DFT results

HSE06 on r2SCAN geometries run on amorphous In-Ga-Zn-O (In:Ga:Zn = 1:3:2), O atom (bonded to 1 In, 1 Ga and 1 Zn; 2.94 Å from the defect) at an O vacancy with one H 3.8 Å away (charge -1; as H on metal; the missing O was bonded to 3 Ga; the metals nearest to the vacant site are Ga at 1.4 Å, In at 2.1 Å, Zn at 2.4 Å, Ga at 3.3 Å and Ga at 3.4 Å) (remark: such values missed their lab check; a learned potential made the glass; metals trap two of the electrons, and in HSE06 such forms are almost never as stable as charge +1) finished: C_Q (e²qQ/h) of ¹⁷O = 5.33 MHz
r²SCAN run on amorphous In-Ga-Zn-O (In:Ga:Zn = 4:1:1), O atom (bonded to 2 In, 1 Ga and 1 Zn; 2.92 Å from the defect) at interstitial H (charge -1; as H on metal; nearest metals Ga at 1.6 Å, In at 2.8 Å, In at 3.1 Å, In at 3.3 Å and Ga at 3.3 Å) (remark: such values missed their lab check; a learned potential made the glass; usually not the lowest form at this charge) finished: C_Q (e²qQ/h) of ¹⁷O = 3.31 MHz, η (EFG) = 0.74
r²SCAN run on amorphous In-Zn-O with In:Zn = 1:5, O atom (bonded to 1 In and 3 Zn at 1.96 to 2.16 Å), pristine structure from quench run 3 (remark: such values missed their lab check; a learned potential made the glass) finished: C_Q (e²qQ/h) of ¹⁷O = -2.32 MHz, η (EFG) = 0.59
HSE06 on r2SCAN geometries run on amorphous Ga2O3, O atom (bonded to 3 Ga; 3.46 Å from the defect) (the higher in coupling of 2 such) at interstitial H (charge +1; as a hydroxyl; nearest metals Ga at 2.3 Å, Ga at 2.3 Å, Ga at 2.5 Å, Ga at 2.5 Å and Ga at 3.1 Å) (remark: such values missed their lab check; a learned potential made the glass) finished: C_Q (e²qQ/h) of ¹⁷O = 6.92 MHz
r²SCAN run on amorphous In-Ga-Zn oxide (In:Ga:Zn = 3:2:1), O atom (bonded to 2 In and 2 Ga; 2.76 Å from the defect) at an O vacancy holding one H (charge +1; as H on metal; the missing O was bonded to 2 In, 1 Ga and 1 Zn; nearest metals Ga at 1.9 Å, Zn at 2.1 Å, In at 2.3 Å, In at 2.7 Å and In at 3.2 Å) (remark: such values missed their lab check; a learned potential made the glass) finished: C_Q (e²qQ/h) of ¹⁷O = -2.31 MHz, η (EFG) = 0.68
r²SCAN run on amorphous Ga-Zn-O with Ga:Zn = 5:1, O atom (neighbours Ga at 1.83 Å (which has 4 O), Zn at 1.91 Å (3 O), Ga at 1.99 Å (5 O); 2.87 Å from the defect) at an O vacancy holding one H (charge +1; as H on metal; the missing O was bonded to 2 Ga and 1 Zn; nearest metals Ga at 2.0 Å, Ga at 2.0 Å, Zn at 2.6 Å, Ga at 3.1 Å and Ga at 3.3 Å) (remark: such values missed their lab check; a learned potential made the glass) finished: C_Q (e²qQ/h) of ¹⁷O = 5.89 MHz, η (EFG) = 0.23
r²SCAN run on amorphous In-Ga-O with In:Ga = 1:2, O atom (bonded to 2 In and 1 Ga at 1.80 to 2.25 Å), pristine structure from quench run 6 (remark: such values missed their lab check; a learned potential made the glass) finished: C_Q (e²qQ/h) of ¹⁷O = 4.49 MHz, η (EFG) = 0.52
r²SCAN run on amorphous Ga-Zn oxide (Ga:Zn = 1:2), O atom (bonded to 1 Ga and 3 Zn; 3.21 Å from the defect) at an O vacancy holding one H (charge +1; as H on metal; the missing O was bonded to 1 Ga and 2 Zn; nearest metals Ga at 1.7 Å, Zn at 1.9 Å, Zn at 3.3 Å, Zn at 3.3 Å and Ga at 3.3 Å) (remark: such values missed their lab check; a learned potential made the glass; the sign means little, as η is near 1) finished: C_Q (e²qQ/h) of ¹⁷O = 2.75 MHz, η (EFG) = 0.95
r²SCAN run on amorphous In-Zn oxide (In:Zn = 5:1), O atom (bonded to 3 In and 1 Zn; to 4 In without the defect; 3.13 Å from the defect) at an O vacancy holding two H (charge 0; as two H on metals; the missing O was bonded to 3 In; nearest metals In at 1.8 Å, In at 2.2 Å, In at 2.3 Å, In at 3.1 Å and In at 3.3 Å) (remark: such values missed their lab check; a learned potential made the glass; includes a lasting rearrangement of the glass) finished: C_Q (e²qQ/h) of ¹⁷O = 1.72 MHz, η (EFG) = 0.52
r²SCAN run on amorphous In-Ga-Zn oxide (In:Ga:Zn = 10:1:1), O atom (bonded to 4 In at 2.09 to 2.30 Å) (the lower in coupling of 2 such), defect-free, quenched sample 6 (remark: such values missed their lab check; a learned potential made the glass) finished: C_Q (e²qQ/h) of ¹⁷O = 1.90 MHz, η (EFG) = 0.59
r²SCAN run on amorphous Ga-Zn-O with Ga:Zn = 2:1, O atom (bonded to 2 Ga and 1 Zn; 3.53 Å from the defect) at interstitial H (charge +1; as a hydroxyl; nearest metals Zn at 2.3 Å, Ga at 2.4 Å, Zn at 2.5 Å, Ga at 2.7 Å and Ga at 3.2 Å) (remark: such values missed their lab check; a learned potential made the glass; includes a lasting rearrangement of the glass) finished: C_Q (e²qQ/h) of ¹⁷O = 4.25 MHz, η (EFG) = 0.05
r²SCAN run on amorphous Ga-Zn-O with Ga:Zn = 1:1, O atom (bonded to 1 Ga and 2 Zn; 3.42 Å from the defect) at an O vacancy (charge +2; the missing O was bonded to 1 Ga and 3 Zn; nearest metals Ga at 2.2 Å, Zn at 2.7 Å, Zn at 2.8 Å, Zn at 2.8 Å and Zn at 3.1 Å) (remark: such values missed their lab check; a learned potential made the glass; includes a lasting rearrangement of the glass) finished: C_Q (e²qQ/h) of ¹⁷O = 3.65 MHz, η (EFG) = 0.55
HSE06 on r2SCAN geometries run on amorphous In-Ga-Zn-O (In:Ga:Zn = 2:3:1), O atom (bonded to 1 In, 1 Ga and 2 Zn; 2.80 Å from the defect) at an O vacancy (charge +2; the missing O was bonded to 2 In, 1 Ga and 1 Zn; nearest metals In at 2.1 Å, Ga at 2.2 Å, In at 2.3 Å, Zn at 2.6 Å and In at 3.2 Å) (remark: such values missed their lab check; a learned potential made the glass; the sign means little, as η is near 1) finished: C_Q (e²qQ/h) of ¹⁷O = -3.29 MHz
LAK on r2SCAN geometries run on InGaZnO4 (amorphous, quench rate = 270 K/ps), O atom (bonded to 1 In, 2 Ga and 1 Zn; 2.93 Å from the defect) at interstitial H (charge +1; as a hydroxyl; nearest metals Ga at 2.4 Å, Zn at 2.5 Å, Ga at 3.2 Å, Ga at 3.3 Å and In at 3.4 Å) (remark: such values missed their lab check; a learned potential made the glass) finished: C_Q (e²qQ/h) of ¹⁷O = -1.62 MHz
HSE06 on r2SCAN geometries run on amorphous In-Ga-O with In:Ga = 2:1, O atom (bonded to 3 In and 1 Ga; 3.83 Å from the defect) at an O vacancy holding one H (charge -1; as H on metal; the missing O was bonded to 1 In and 2 Ga; nearest metals In at 1.7 Å, Ga at 1.9 Å, Ga at 2.4 Å, In at 3.2 Å and Ga at 3.4 Å) (remark: such values missed their lab check; a learned potential made the glass; it may ionize in a larger cell; metals trap two of the electrons, and in HSE06 such forms are almost never as stable as charge +1) finished: C_Q (e²qQ/h) of ¹⁷O = -2.96 MHz
r²SCAN run on amorphous In-Ga-Zn oxide (In:Ga:Zn = 2:1:3), O atom (bonded to 3 In; to 3 In and 1 Zn without the defect; 2.41 Å from the defect) at an O vacancy with one H 3.6 Å away (charge -1; as H on metal; the missing O was bonded to 1 In, 2 Ga and 1 Zn; the metals nearest to the vacant site are Ga at 1.3 Å, In at 1.7 Å, Zn at 2.7 Å, Ga at 3.1 Å and Zn at 3.3 Å) (remark: such values missed their lab check; a learned potential made the glass; metals trap two of the electrons, and in HSE06 such forms are almost never as stable as charge +1; the sign means little, as η is near 1) finished: C_Q (e²qQ/h) of ¹⁷O = -3.99 MHz, η (EFG) = 0.99